formula & symmetry & case & functional & result \\
\hline
AlTiNbO6 & P42nm & +2% uniaxial strain along [110] & PBEsol & E(ε) − E(0) 4.694 meV per atom; σ (uniaxial, tension positive) 7.567 GPa \\
ordered Ta0.5Nb0.5N & P-3m1 & -1.2% biaxial strain in the (0001) plane & PET-OMAD-S (machine-learned potential) & E(ε) − E(0) 5.855 meV per atom; average in-plane stress (tensile positive) -7.709 GPa \\
cadmium indate & Imma & +1.5% biaxial strain in the (001) plane & PBEsol & E(ε) − E(0) 2.339 meV per atom; average in-plane stress (tensile positive) 1.894 GPa \\
ZnCd3S4 & Cm & +2% uniaxial strain along [001] & PBEsol & E(ε) − E(0) 1.575 meV per atom; σ (uniaxial, tension positive) 1.175 GPa \\
3R-tungsten disulfide & - & +1% biaxial strain in the (10-10) plane & SevenNet-l3i5+D3(BJ) (machine-learned potential) & E(ε) − E(0) 1.264 meV per atom; average in-plane stress (tensile positive) 1.152 GPa \\
Hf4ZrC2N3 & Imm2 & +3% biaxial strain in the (001) plane & PET-OMat-S (machine-learned potential) & E(ε) − E(0) 32.40 meV per atom; average in-plane stress (tensile positive) 13.91 GPa \\
ordered Ga0.75Al0.25As0.5Sb0.5 & R3m & +0.75% biaxial strain in the (0001) plane & MACE-MPA-0 (machine-learned potential) & E(ε) − E(0) 1.040 meV per atom; average in-plane stress (tensile positive) 0.813 GPa \\
HfSiO4 & Cmmm & +1.2% biaxial strain in the (001) plane & PBE & E(ε) − E(0) 3.820 meV per atom; average in-plane stress (tensile positive) 4.960 GPa \\
rutile (titanium dioxide) & - & +1.2% biaxial strain in the (001) plane & Buckingham (force field) & E(ε) − E(0) 4.014 meV per atom; average in-plane stress (tensile positive) 5.205 GPa \\
TiTaRuCo & P4mm & +1% biaxial strain in the (110) plane & MACE-MPA-0 (machine-learned potential) & E(ε) − E(0) 2.084 meV per atom; average in-plane stress (tensile positive) 2.271 GPa \\
ordered W0.875Mo0.125 & C2/m & +1% biaxial strain in the (001) plane & EAM (force field) & E(ε) − E(0) 5.363 meV per atom; average in-plane stress (tensile positive) 5.352 GPa \\
B20 MnSi & P213 & -0.5% biaxial strain in the (001) plane & PET-OMat-S (machine-learned potential) & E(ε) − E(0) 0.636 meV per atom; average in-plane stress (tensile positive) -1.793 GPa \\